{"formula": "ScRhCuAu", "sg": "Pmmm", "xc": "DFT (r2SCAN)", "intrinsic resistivity at 300 K [μΩ cm]": 8.1}
{"formula": "rhombohedral Ti2GaC", "sg": "R-3m, #166", "xc": "DFT (PBEsol)", "intrinsic resistivity at 300 K [μΩ cm]": 15.0}
{"formula": "TaIr", "sg": "P4/mmm", "xc": "DFT (PBEsol)", "intrinsic resistivity at 300 K [μΩ cm]": 14.1}
{"formula": "hexagonal Zr4GeC2S", "sg": "P-6m2, #187", "xc": "DFT (PBEsol)", "intrinsic resistivity at 300 K [μΩ cm]": 46.6}
{"formula": "orthorhombic TiPtZn", "sg": "Cmcm, #63", "case": "at the lattice parameters of HfPtZn", "xc": "DFT (r2SCAN)", "intrinsic resistivity at 300 K [μΩ cm]": 88.9}
{"formula": "ZrHf2B6", "sg": "P6/mmm", "xc": "DFT (PBEsol)", "intrinsic resistivity at 300 K [μΩ cm]": 4.8}
{"formula": "La2InSi", "sg": "Amm2", "xc": "DFT (PBEsol)", "intrinsic resistivity at 300 K [μΩ cm]": 95.4}
{"formula": "Ta3In", "sg": "P4/mmm", "xc": "DFT (PBEsol)", "intrinsic resistivity at 300 K [μΩ cm]": 26.5}
{"formula": "orthorhombic Sc2Ru3In", "sg": "Cmmm, #65", "xc": "DFT (PBEsol)", "intrinsic resistivity at 300 K [μΩ cm]": 18.9}
{"formula": "tetragonal Sr2CaAl", "sg": "P4mm, #99", "xc": "DFT (r2SCAN)", "intrinsic resistivity at 300 K [μΩ cm]": 33.4}
{"formula": "SrLa2", "sg": "I4/mmm", "xc": "DFT (PBEsol)", "intrinsic resistivity at 300 K [μΩ cm]": 87.3}
{"formula": "monoclinic ordered Ga0.25Al0.75", "sg": "C2/m, #12", "xc": "DFT (r2SCAN)", "intrinsic resistivity at 300 K [μΩ cm]": 3.9}